Calculated properties

CdPdAu₆ (space group I4/mmm), at 2 GPa; r²SCAN; frequency of the lowest Γ-point optical mode (negative values denote imaginary frequencies) 53.28 cm-1
BeZn₃Te₄ (space group R3m); r²SCAN; frequency of the lowest Γ-point optical mode (negative values denote imaginary frequencies) 37.52 cm-1; average electronic part of the relative permittivity 7.572; isotropically averaged refractive index n(λ → ∞) 2.752; ne − no 0.012
ordered Cd₀.₅Hg₀.₅Se (space group P3m1); Stillinger-Weber (force field); frequency of the lowest Γ-point optical mode (negative values denote imaginary frequencies) 36.56 cm-1
Ti₃Cu₄ (space group I4/mmm), +2% biaxial strain in the (001) plane; PET-OMat-S (machine-learned potential); frequency of the lowest Γ-point optical mode (negative values denote imaginary frequencies) 107.8 cm-1